Calculated properties

DFT-r2SCAN gives Si-site Al (AlSi) in NiSi in Pnma, no. 62 (MnP type structure, 96-site supercell) (remark: not checked against measurements) an energy by which this site is favored over Al on the Ni site, Si-rich conditions of 1.66 eV and a site preference energy vs. Al_i, Si-rich limit of 3.18 eV.